Simulation summary

compound  symmetry  method  result
CsInNpSe3  #11  r2SCAN+rVV10  Np 5f electron count per atom (filled states) 4.1; DOS-weighted average of E − E_F over occupied Np 5f states -1.00 eV; Se 4p electron count per atom (filled states) 4.6; DOS-weighted average of E − E_F over occupied Se 4p states -2.72 eV
Y10RuIn3  #194  r²SCAN  In 5p electron count per atom (filled states) 2.5; DOS-weighted average of E − E_F over occupied In 5p states -1.91 eV